- HZO (space group P2₁), Bi_{Zr} center, ordered alloy: r2SCAN with HSE06 band edges (remark: a further charge may be stable; this method missed its lab check) most positive stable charge 1 e, lower end of the stable charge-state range -1 e
- V_WV_Se vacancy complex on adjacent sites in freestanding monolayer 2H-WSe₂: HSE06 (remark: a charge is only barely stable) stable charge state, max. 1 e, lowest accessible stable charge state q -2 e
- alpha-AlF3 (space group R-3c), Si on Al's site: HSE06 (remark: this method missed its lab check) most positive stable charge 1 e, lower end of the stable charge-state range -1 e
- zinc-blende gallium arsenide, Crᵢ center: HSE06 (remark: a lower state may be missing; a further charge may be stable; this method missed its lab check) most positive stable charge 1 e, lower end of the stable charge-state range 0.00 e
- 2H-molybdenum diselenide, Cᵢ center: r2SCAN+rVV10 with HSE06 band edges (remark: a lower state may be missing; a further charge may be stable) most positive stable charge 0.00 e, lower end of the stable charge-state range -2 e
- tungsten trioxide (space group P2₁/c), Asᵢ center: DD-RSH-CAM (remark: a lower state may be missing; a further charge may be stable; this method missed its lab check) most positive stable charge 3 e, lower end of the stable charge-state range 0.00 e
- Ga-substitutional Te in freestanding ML GaTe: HSE06 stable charge state, max. 1 e, lowest accessible stable charge state q -1 e
- rutile magnesium fluoride (space group P4₂/mnm), Fe_{Mg} center: DD-RSH-CAM (remark: a further charge may be stable; the carriers may be the host's own; a charge may not be stable; this method missed its lab check) most positive stable charge 3 e
- cubic dysprosium oxide, Moᵢ center: r2SCAN with HSE06 band edges (remark: a lower state may be missing; a further charge may be stable) most positive stable charge 6 e, lower end of the stable charge-state range 0.00 e
- ferroelectric orthorhombic hafnium oxide, Crᵢ center: r2SCAN with HSE06 band edges (remark: a lower state may be missing; a further charge may be stable; the carriers may be the host's own; a charge may not be stable) most positive stable charge 5 e
- hexagonal lanthanum oxide, P_{O} center, occupying 2d with 4 La and 3 O neighbours at an average 2.60 Å: r2SCAN with HSE06 band edges (remark: a further charge may be stable; this method missed its lab check) most positive stable charge 5 e, lower end of the stable charge-state range -1 e
- ferroelectric orthorhombic zirconia, Rh_{Zr} center: HSE06 most positive stable charge 2 e, lower end of the stable charge-state range -3 e
- corundum-type gallium oxide, Bi_{Ga} center: DD-RSH-CAM (remark: a further charge may be stable) most positive stable charge 2 e, lower end of the stable charge-state range 0.00 e
- B-Ta2O5 (space group C2/c), Bi on Ta's site: r2SCAN with HSE06 band edges most positive stable charge 2 e, lower end of the stable charge-state range -2 e
- wurtzite aluminum nitride (space group P6₃mc), Cᵢ center: HSE06 (remark: a lower state may be missing; this method missed its lab check) most positive stable charge 4 e, lower end of the stable charge-state range -2 e
- Se-substitutional Y in freestanding ML 1T-PtSe₂: dielectric-dependent range-separated hybrid r2SCAN stable charge state, max. 1 e, lowest accessible stable charge state q -1 e
- zinc-blende aluminum phosphide, Na_{Al} center: HSE06 most positive stable charge 1 e, lower end of the stable charge-state range -2 e
- silicon-I, Co_{Si} center: r2SCAN with HSE06 band edges (remark: a further charge may be stable; this method missed its lab check) most positive stable charge 1 e, lower end of the stable charge-state range -1 e
- molybdenite (molybdenum disulfide) (space group P6₃/mmc), Nᵢ center: HSE06 (remark: a lower state may be missing; this method missed its lab check) most positive stable charge 0.00 e, lower end of the stable charge-state range -1 e
- alpha-germanium telluride (space group R3m), Tiᵢ center: DD-RSH-CAM (remark: a lower state may be missing; this method missed its lab check) most positive stable charge 2 e, lower end of the stable charge-state range 0.00 e
- CuAu-ordered AlAs₂Ga, Siᵢ center, ordered alloy: HSE06 (remark: a further charge may be stable; a charge may not be stable; a lower state may be missing; the guest may have taken a host atom's site; this method missed its lab check) most positive stable charge 4 e
- arsenic triselenide (space group C2/m), Zr_{As} center, at the 4i position with 6 Se nearest neighbours at 2.68 Å on average: DD-RSH-CAM (remark: this method missed its lab check) most positive stable charge 1 e, lower end of the stable charge-state range -1 e
- 3C-silicon carbide (space group F4̄3m), N_{C} center: HSE06 (remark: a further charge may be stable; this method missed its lab check) most positive stable charge 1 e, lower end of the stable charge-state range 0.00 e
- rutile tin dioxide (space group P4₂/mnm), Cu_{Sn} center: HSE06 (remark: this method missed its lab check) most positive stable charge 1 e, lower end of the stable charge-state range -2 e